Calculated properties

- (0 0 1) CuAu-ordered GaCuS₂ surface (P-4m2, tetragonal): DFT-r2SCAN surface formation energy 0.50 J m-2
- CO₂ (P4₂/mnm, tetragonal): DFT-r2SCAN net magnetic moment μ 0.00 Bohr magnetons per atom
- Si₃B₄O₁₂ (C2, monoclinic): r2SCAN+rVV10 cell volume per atom 11.4 Å³/atom
- Sr3Zn3Sb4 (I-43d): DFT-HSE06 theoretical energy band gap 0.84 eV